| compound | space group | case | functional | remark | result | experimental value |
|---|---|---|---|---|---|---|
| In3GaTe2Se2 | No. 22 | - | DFT-r2SCAN | - | formation enthalpy -0.39 eV atom⁻¹ | - |
| ordered Zr0.5Ti0.5O2 | No. 4 | - | DFT (LDA) | doubtful | effective mass of electrons 3.46 m₀ | - |
| Fe2PtNi9 | No. 123 | - | DFT-r2SCAN | - | net magnetic moment μ 1.08 μ_B/atom | - |
| PdRuFe4 | Cmme | - | DFT-PBE | - | net magnetic moment μ 1.89 μ_B/atom | - |
| AsTeCl | - | sheet | DFT-r2SCAN | - | thickness between the outermost atoms 4.694 angstrom; unit-cell edge length a 3.726 angstrom | - |
| tin triphosphide | No. 166 | +3% uniaxial strain along [0001] | DFT-PBE | - | mean transverse strain ε_trans -0.609 % | - |
| YInGa2O6 | P-3m1 | +3% biaxial strain in the (0001) plane | HSE06@PBE | - | theoretical band gap Eg 3.29 eV | - |
| Mg7SeTe6 | No. 166 | - | PET-OMAD-S (machine-learned potential) | - | lowest zone-centre optic mode frequency (negative when imaginary) 34.44 cm⁻¹ | - |
| ordered Cd0.5Zn0.5Te | No. 160 | - | Stillinger-Weber (force field) | - | lowest zone-centre optic mode frequency (negative when imaginary) 54.02 cm⁻¹ | - |
| Cr4Tl13Sb4 | I-4m2 | - | DFT-PBE | - | theoretical lowest unoccupied minus highest occupied band energy on the Brillouin-zone sampling grid (can exceed the band gap, 0 if smaller than 0.1 eV) 0.00 eV | - |
| In2SeS | P-6m2 | P-6m2 order with 0% unlike pairs | PBE+D3(BJ) | - | energy relative to the P-6m2 ordering with 33% unlike pairs -0.702 meV per atom | - |
| TiTaRuAl | No. 99 | - | DFT-PBE | - | D(E) averaged from about 0.2 eV below to about 0.2 eV above EF 1.137 states/eV per atom; average band velocity magnitude at EF 2.434 10⁵ m/s; isotropically averaged Drude plasma energy 4.009 eV; unscreened plasma energy in the basal plane 4.543 eV; Drude ħω_p (c-axis component) 2.638 eV; orientation-averaged ρλ product 9.286 10⁻¹⁶ Ω m² | - |
| W3MoS8 | P-6m2 | +2.25% biaxial strain in the (0001) plane | PBE+D3(BJ) | - | atomic volume 18.0 Å³/atom | - |
| MnPdPt2Ni4 | No. 25 | - | DFT-PBE | - | crystal density 12.50 g/cm³; average nearest-neighbour interatomic distance 2.600 angstrom; unit-cell edge length a 3.718 angstrom; b 3.735 angstrom; lattice constant c 7.524 angstrom; ⟨d⟩ from the Pd site to its 12 NNs 2.636 angstrom | - |
| SrTiO3 | R3m | on the lattice of BaTiO3 | DFT-PBE | - | static dielectric constant ε0 49.4 | unstrained SrTiO3 (perovskite, Pm-3m): static permittivity 300 (298 K) |
| NbRu2Al | P4/mmm | +6.75% shear strain between [110] and [001] | DFT (LDA) | - | average nearest-neighbour interatomic distance 2.543 angstrom; shortest Al–neighbor distance in the first coordination shell 2.532 angstrom; longest Al–neighbour distance in the first coordination sphere 2.696 angstrom | - |